According to VASP (rev-vdW-DF2), STF-framework SiO$_{2}$ at a temperature of 320 K and a pressure of 1 bar (pure Cl$_{2}$) has an adsorption heat of 32.3 kJ mol⁻¹ and a barrier to molecular transport through the crystal of 2.74 RT.